Computed values

crystal & case & method & remark & result \\
\hline
pristine Si-O bond near the interface of a monoclinic HfO$_2$(001) layer on amorphous SiO$_2$ & 0.6 Å into the amorphous SiO2 from interface 1, total charge 0, reaction: Si-O + a free H atom → Si• + H-O & r2SCAN + harmonic transition-state theory & one path at one site in one model; the bonds that change differ from those named; only H's modes are counted, with one too many at the saddle; no tunnelling; not checked against measurements & kinetic isotope effect on the forward rate, hydrogen over deuterium (at 125 °C) 0.8; kinetic isotope effect on the forward rate, hydrogen over deuterium (at 400 °C) 0.9; kinetic isotope effect on the reverse rate, hydrogen over deuterium (at 125 °C) 4.9; kinetic isotope effect on the reverse rate, hydrogen over deuterium (at 400 °C) 2.1 \\
wet-etch step in which HF in water breaks the Ge-O bond of the GeO$_2$ cluster model Ge(OH)$_3$-OGe(OH)$_3$ & 6 extra explicit H2O, [etchant] = 1 M, associative pathway & ωB97M-V/C-PCM//B3LYP-D4 & this method missed its lab check; the change with temperature is unreliable & log10 of the Eyring rate per bond in s⁻¹ (80 °C, 1 mol/L of etchant) 7.6 \\
amorphous ternary oxide containing indium and gallium in a mole ratio of 1 to 2 & O atom (bonded to 3 In; 3.24 Å from the defect) at an O vacancy (charge +2; the missing O was bonded to 1 In and 2 Ga; nearest metals Ga at 2.4 Å, In at 2.5 Å, Ga at 2.5 Å, In at 3.1 Å and Ga at 3.6 Å) & HSE06 on r2SCAN geometries & such values missed their lab check; a learned potential made the glass; includes a lasting rearrangement of the glass & quadrupole coupling C_Q of ¹⁷O 3.50 MHz \\
bare Pt(111) & ordered monolayer of C6H6O (R-OH → RO* + ½ H2, R = phenyl), 3.75 molecules per nm², 1 per cell & r2SCAN+rVV10 on rev-vdW-DF2 geometries & this kind of calculation missed its lab check; such changes were mostly too negative & change in work function on coating -2.01 eV \\
bare Al(111) & ordered monolayer of the phosphonic acid C18H39O3P (R-PO(OH)2 → RPO3* + H2, R = octadecyl) & rev-vdW-DF2 & not checked against measurements; a thicker slab binds a little more weakly; a small difference, which magnifies errors; at one density or more, the molecules pull a cation off the surface, and may etch it & reaction energy per added molecule (on going from 4.15 to 4.84 per nm², negative if favourable) -8.7 eV \\
Ge(111), with one H on each top Ge atom & etch step (*Ge)GeH2Cl → *GeCl + GeH2(g) (GeH2 leaving), 1.25 nm² cell & HSE06-D3(BJ)//r2SCAN+rVV10 with a ωB97M-V cluster correction & r2SCAN+rVV10 missed its lab check on desorption & reaction energy (to the separated products) 2.12 eV \\
fluorinated m-HfO$_2$(-111) slab with F coverage of 18.3 nm⁻² & one impact of a neutral 25 eV Ne atom, 0° incidence (along the normal), aimed 0.1 Å from the top Hf atom, passing an F 1.8 Å above the top at 0.54 Å and an Hf at the top at 0.10 Å, slab temperature 0 K & r2SCAN molecular dynamics & not checked against measurements; one trajectory, not a mean & kinetic energy of the reflected Ne 4.60 eV; share of its energy that the reflected Ne keeps 18.4 %; exit angle of the reflected Ne (from the normal) 59 degrees; scattering angle of the reflected Ne (from its incident direction) 121 degrees \\
F$_2$ on fluorinated rutile TiO$_2$(110) (5.2 terminal F and 5.2 bridging F per nm²) & molecular adsorbate, areal density 0.87 nm⁻² & r2SCAN+rVV10 & not checked against measurements; depends on the slab's thickness; the surface is metastable, as it has a lower form; at best metastable, as a reacted form is lower in r2SCAN+rVV10 & adsorption energy (negative if bound) -0.16 eV \\